Ge3Si3N8 (P-6), neutral Li interstitial, 28-atom cell, from the pure elements; SCAN (remark: doubtful: it includes the strain energy of another functional's geometry); formation energy 1.43 eV
CsNbWO$_{6}$ (Imma, no. 74), neutral tungsten vacancy defect, 36-atom supercell, referenced to the pure elements; vdW-DF-cx (remark: doubtful: it includes the strain energy of another functional's geometry); formation energy 18.41 eV
HfNbN$_{2}$ (P$\bar{3}$m1, no. 164), neutral hafnium vacancy defect, 32-atom supercell, referenced to the pure elements; vdW-DF2 (remark: doubtful: it includes the strain energy of another functional's geometry); formation energy 0.61 eV
fcc Pd, neutral interstitial carbon, 27-atom supercell, referenced to the pure elements; DFT (PBE) (remark: doubtful: it includes the strain energy of another functional's geometry); formation energy 1.23 eV
RuCuAg (I4mm), neutral Cu-on-Ru antisite, 27-atom cell, from the pure elements; PET-OMat-S (machine-learned potential); formation energy -1.11 eV
NbW2MoSe8 (Pmm2), neutral W vacancy (site 2 of 2), 24-atom cell, from the pure elements; DFT (PBE) (remark: doubtful: it includes the strain energy of another functional's geometry); formation energy 4.47 eV
IrPtGeSi (Pmc2$_{1}$, no. 26), neutral interstitial nitrogen, 32-atom supercell, referenced to the pure elements; PET-MAD-S 1.6 (machine-learned potential); formation energy 2.30 eV
ordered In$_{0.4}$Ga$_{0.2}$Al$_{0.4}$P (Cm, no. 8), neutral interstitial indium, 30-atom supercell, referenced to the pure elements; DFT (PBEsol); formation energy 3.51 eV